compound & symmetry & case & functional & remark & result \\
\hline
the reaction HCl* → Cl* + H* on Al-terminated θ-CuAl2(001) precovered with 5.5 Cl per nm² & - & 1.46 nm² cell & harmonic transition-state theory on optB88-vdW//rev-vdW-DF2 & the same calculation in rev-vdW-DF2 missed its lab check on clean surfaces' barriers; an adsorbed state may be short-lived & log₁₀ of the forward rate constant k$_{f}$ (s⁻¹) at 200 °C 8.7; log₁₀ of the forward rate constant k$_{f}$ (s⁻¹) at 300 °C 9.2; log₁₀ of the forward rate constant k$_{f}$ (s⁻¹) at 400 °C 9.6 \\
gaseous GeBr2I & - & name: dibromoiodogermyl radical & binary-encounter-Bethe (BEB) theory on Hartree-Fock orbitals with an ωB97M-V threshold & not checked against measurements & electron-impact TICS at 70 eV 15.7 Å²; electron-impact TICS at 100 eV 14.5 Å²; electron-impact TICS at 200 eV 10.7 Å²; electron-impact TICS at 500 eV 5.88 Å²; electron-impact TICS at 1000 eV 3.47 Å² \\
bare, unpassivated ($\bar{1}$11) surface of the monoclinic polymorph of HfO$_{2}$ & - & surface Hf atom (bonded to 5 O, and to F of the adsorbate; 1.0 Å below the adsorbate-free surface's top heavy atom) beside reacted NF3 (split into NO (with O from the slab, with no bond to the surface) and 3 × F (on Hf)), surface coverage 0.76 nm⁻² & r2SCAN ΔSCF on r2SCAN+rVV10 geometries & its lab check passed, but had no case like this; its calibration, in a metal, may not carry over; other products may be lower; less sure for a transition metal in a compound & hafnium 4f7/2 ionisation energy referred to the adsorbate-free surface's vacuum level after calibration against a single measured line 22.09 eV \\
otherwise hydrogen-terminated Si(001) 2x1 surface & - & reaction CH3* + H* → CH4(g) (recombinative desorption) at facing atoms of two dimer rows (Ge-CH3 and Ge-H), 2.36 nm² supercell & RPBE//r2SCAN+rVV10 & not checked against measurements; a state with two lone dangling bonds may have a lower, spin-polarized form & reaction energy to the separated products 0.94 eV; pre-desorption reaction energy (to adsorbed products) 1.06 eV; desorption energy of the gaseous product -0.11 eV \\
amorphous InGaZnO$_{4}$ with a low mass density of 5.53 g cm⁻³ & - & O atom (bonded to 1 In and 3 Zn; 3.81 Å from the defect) at an O vacancy (charge 0; the missing O was bonded to 1 In, 1 Ga and 1 Zn; nearest metals Ga at 1.6 Å, In at 1.8 Å, Zn at 1.9 Å, Zn at 3.1 Å and Zn at 3.1 Å) & r2SCAN & such values missed their lab check; a learned potential made the glass; includes a lasting rearrangement of the glass & ¹⁷O quadrupolar coupling constant C_Q -3.69 MHz; EFG asymmetry parameter η 0.65 \\
ligand-exchange equilibrium [BF(OH)$_{3}$]⁻ + HF ⇌ [BF$_{2}$(OH)$_{2}$]⁻ + H$_{2}$O in water & - & - & r2SCAN-D4/SMD//B3LYP-D4 with no outer waters & not checked against measurements, and ωB97M-V/SMD's mean absolute error on binding constants is 8.1 log units & log10 equilibrium constant (25 °C) 9.5 \\
α-quartz silicon(IV) oxide & - & O vacancy ($\mathrm{V_{O}}$), q = 0 & r2SCAN & the vacancy's electrons may be shared out unevenly & atoms-in-molecules (AIM) charge of one oxygen atom 3.3 Å from the defect's center -1.62 e; atoms-in-molecules (AIM) charge of one silicon atom 3.4 Å from the defect's center 3.24 e; atoms-in-molecules (AIM) charge of one oxygen atom 3.5 Å from the defect's center -1.61 e; atoms-in-molecules (AIM) charge of one silicon atom 3.5 Å from the defect's center 3.23 e; mean Bader charge per atom for 4 O atoms lying 3.6 Å from the defect center -1.62 e; atoms-in-molecules (AIM) charge of one silicon atom 3.9 Å from the defect's center 3.23 e \\
corundum (aluminum(III) oxide) & - & Si atom occupying an Al lattice site ($\mathrm{Si_{Al}}$), energetically preferred configuration in each charge state & DD-r2SCAN & not checked against measurements & algebraically smallest eigenvalue of P$_{ij}$, the elastic dipole tensor, in the -1 charge state with E$_{F}$ at the valence-band edge (positive if the crystal expands) 5.7 eV; elastic dipole P$_{mid}$ (intermediate eigenvalue, positive for outward expansion of the crystal), charge -1, E$_{F}$ = VBM 21.1 eV; elastic dipole tensor, max. principal value (q = -1, E$_{F}$ at VBM, > 0 for expansion) 21.1 eV \\
Ti$_{2}$AlC & P6$_{3}$/mmc & Co diffusion via vacancies, on the Al sublattice, in a pair with one Al vacancy & HSE06 on r2SCAN geometries & not checked against measurements; a lower path may be missing; a hybrid on so coarse a k-mesh is unreliable in a metal; activation energies built on it missed their lab check & E$_{m}$ in the (001) plane 0.97 eV \\
O_i defect in amorphous In-Ga oxide, cation ratio In:Ga = 2:1 & - & at a site where it rests at charge 0 as a peroxide ion, with O bonded to In at 2.18 Å, In at 2.23 Å, In at 2.26 Å, and O bonded to In at 2.17 Å, In at 2.43 Å, In at 2.56 Å & r2SCAN & a learned potential made the glass; not checked against measurements, and a related check on crystals missed; one site in one model & ε(0/2−) − E$_{v}$ 0.92 eV \\
bare AlN (10$\bar{1}$0) substrate & - & C atom (in CH3; bonded to 3 H, and to Al of the surface) of reacted AlMe2Cl (split into CH3AlCl (on Al and N) and CH3 (on Al)), surface coverage 1.08 nm⁻² & PBEsol ΔSCF on r2SCAN+rVV10 geometries & its lab check passed, but had no case like this; other products may be lower & carbon 1s ionisation energy referred to the adsorbate-free surface's vacuum level after calibration against a single measured line 287.63 eV \\
an O vacancy holding one H in amorphous In-Ga-Zn oxide (In:Ga:Zn = 4:1:1) & - & charge 0, with H bonded to In at 1.80 Å, In at 2.35 Å, and 2.66 Å from the nearest O & r2SCAN & a learned potential made the glass & Bader charge on H -0.43 e \\
elementary step SiClI$_{3}$* → SiI$_{3}$* + Cl* on the Si-terminated (210) surface of TiSi (cell with b < c < a) & - & - & harmonic transition-state theory on rev-vdW-DF2 & this method missed its lab check on barriers; an earlier saddle may be higher; it probably has a faster way to split; no saddle was found on the path & log10 of the reactive sticking probability at 300 °C 0.0 \\
an isolated pair of neutral As and I atoms & - & lowest electronic state found, the interaction energy over the bare nuclei's repulsion & scalar-relativistic r2SCAN & not checked against measurements & interatomic screening function at 1.3 Å separation 0.00310; interatomic screening function at 1.4 Å separation 0.00223; interatomic screening function at 1.5 Å separation 0.00157; interatomic screening function at 1.6 Å separation 0.00106; interatomic screening function at 1.8 Å separation 0.000392; interatomic screening function at 2 Å separation 2.78e-05 \\
formation of [SnCl$_{5}$(H$_{2}$O)]⁻ from [SnCl$_{4}$(H$_{2}$O)$_{2}$] and Cl⁻ in water with release of H$_{2}$O & - & - & ωB97M-V/SMD//B3LYP-D4 with 12 explicit outer waters plus a DLPNO-CCSD(T) correction found without them & the same calculation in ωB97M-V/SMD missed its lab check; the method's mean absolute error on like measurements is 2.3 log units & log stability constant (log₁₀ K) at 25 °C -2.7 \\
AlAs & - & substitutional Bi impurity at the Al site & r2SCAN with HSE06 band edges & such peaks were too low in GaN & vertical emission energy for radiative hole capture by the 0 state 0.88 eV \\